Simulation summary

| Crystal | Space group | Theory | E_f [eV atom⁻¹] |
|---|---|---|---|
| MoPd9Cu2 | No. 123 | r2SCAN meta-GGA | -0.06 |
| NaVBr4 | No. 2 | r2SCAN+U+rVV10 | -1.26 |
| NbMoMn4 | No. 216 | r2SCAN meta-GGA | 0.06 |
| KHgAsCl6 | No. 149 | r2SCAN+rVV10 | -1.14 |
| NaPbClF2 | No. 63 | r2SCAN meta-GGA | -2.38 |
| CaEu3V4O12 | No. 6 | r2SCAN+U | -3.01 |
| Mg2Ag3Ga2 | No. 71 | r2SCAN meta-GGA | -0.09 |
| LaRhPN | No. 129 | r2SCAN meta-GGA | -1.39 |
| LaEuAu2 | No. 11 | r2SCAN meta-GGA | -0.88 |
| Zr4MnBi2 | No. 140 | r2SCAN meta-GGA | -0.41 |
| Cs3KCu2As2 | No. 6 | r2SCAN+rVV10 | -0.43 |
| Sc2MgZr | No. 99 | r2SCAN meta-GGA | 0.02 |